We ran DFT (PBE) on HfWC2 (P4/mmm) and found that its ΔE_f is -0.4 eV/atom.
We ran PET-MAD-S 1.6 (machine-learned potential) on Hf2TaC3 (I4/mmm) and found that its frequency of the lowest Γ-point optical mode (negative values denote imaginary frequencies) is 113.4 1/cm.